DFT results

1. ZrZn₂In(111) slab (P4/mmm, no. 123): r²SCAN (remark: on (111), next to Zr) barrier to splitting adsorbed NH3 in r2SCAN 1.03 eV, barrier to splitting gaseous NH3 in r2SCAN 0.11 eV, transition-state energy for splitting NH3 in r2SCAN 0.11 eV
2. Bi4As3Se (Pm), (011) surface: r2SCAN+rVV10 surface energy 0.43 J/m2
3. Ba₁₉In₉N₉ (C2/m, no. 12): r²SCAN formation energy -0.63 eV/atom
4. LiAu6Zn2 (P42/mnm), (301) surface: RPBE adsorption energy of H by RPBE 0.25 eV